ZB GaAs, gold substituting for gallium, growth conditions most conducive to defect formation by r2SCAN with HSE06 band edges → formation energy at the VBM for charge state 0 1.42 eV, formation energy at the VBM for charge state -1 1.87 eV, formation energy at the VBM for charge state -2 2.79 eV